Calculated properties

Within DFT-r2SCAN, Sc₄MgSi₂ in Cmcm (remark: the magnetic order is undecided) is found to have a total magnetic moment per atom of 0.00 μB per atom. Cs₂SbH in I4mm was studied in r2SCAN+rVV10, where its atomic volume equals 46.6 Å^3/atom.